an O vacancy with added Cl near the SiO<sub>2</sub>/Si<sub>3</sub>N<sub>4</sub> interface (in the amorphous Si<sub>3</sub>N<sub>4</sub>, 0.2 Å away from interface 1) was studied in HISS (remark: one site in one model; shallow levels aren't counted; the defect moves or rebonds away from this site), where its q(E<sub>F</sub> = E<sub>VBM</sub>), a-Si<sub>3</sub>N<sub>4</sub> equals 1 e and its defect charge state with the Fermi level at the conduction band edge of amorphous Si<sub>3</sub>N<sub>4</sub> equals -1 e.